Simulation summary

Q: What does DFT-PBEsol give for Bi3 Mg8 Pt2 (Cmmm)?
A: The bulk modulus B is 48 GPa.

Task: estimate the HSEsol result for the (100) surface of Fe1 Ni3 Pt4 (I4/mmm) (3.8 Å film).
Answer: magnetic moment per atom 1.05 μ_B/atom

Q: What does DFT-HSE06 give for Al1 As4 Ga1 Sr3 (C2)?
A: The formation energy is -1.06 eV atom⁻¹.

Q: What does DFT-PBEsol give for the (10-10) surface of Y2RuIn3 (P63/mmc) (10.0 Å film)?
A: The electronic density of states near the Fermi level (within about 0.2 eV) is 0.775 states/eV per atom.